{"compound": "a shorted capacitor of tetragonal (P4mm) KNbO3 (001) between TiN(001) electrodes", "system": "16 cation planes thick, ending in NbO2 below and KO above, rock-salt TiN strained to fit the film, started as one domain, polarized toward the top interface, polarity named as it started, at the interface that the polarization points away from", "method": "r2SCAN+rVV10", "remark": "not checked against measurements; the electrode is strained by up to 6.0%; the film split into two opposed domains, so its polarization and field are only means", "areal density of contacts between niobium in the film and titanium in the electrode [per nm²]": 25.4, "shortest contact distance between film Nb and electrode Ti atoms [Å]": 3.02, "mean interfacial bond length between film Nb and electrode Ti [Å]": 3.06}